DFT results

orthorhombic PtPd₆Co₂ (space group #65) by DFT-r2SCAN → density 12.33 g/cm^3, decomposition energy (negative if stable) 4 meV/atom, cohesive energy (E_coh) 4.46 eV atom⁻¹, electronic density of states at the Fermi level N(E_F) 0.89 per eV per atom
Sr3Fe2O4F4 (space group Imm2) by r²SCAN+U → density 4.93 g/cm^3, decomposition energy (negative if stable) 153 meV/atom